α-cristobalite SiO2(101) with 4.9 single silanols per nm², band of the O-H stretch of OH bonded to Si (2 modes per cell) at the reacting site after the step O-HfBr3* + H2O → O-HfBr2(OH)* + HBr (earlier: HfBr4 binds at O-H and loses Br as HBr), 1.6 nm² cell by GGA-PBEsol (remark: the product may have lower forms) => mean length of the stretching bonds 0.978 Å